DFT results

HSE06 gives Cu3Co2PtNi2 (Fmmm) (remark: doubtful: it relaxed to a cell whose proportions differ from the given one's by over 8%) a calculated energy gap of 0.0 eV.

r2SCAN predicts that tetragonal NiCuAsO (P4/nmm, no. 129) (at the lattice parameters of PdCuAsO) (remark: doubtful) has an electronic density of states near the Fermi level (within about 0.2 eV) of 0.518 states/eV per atom.

WC predicts that rhombohedral Cu$_{2}$NbVO$_{6}$ (R3, no. 146) (-1.5% [0001] uniaxial strain) (remark: doubtful) has an electron band mass of 2.00 mₑ.

OFR2 predicts that UPt2In (I4/mmm) (+1% biaxial strain in the (001) plane) has a net spin moment of 0.0 μB per atom.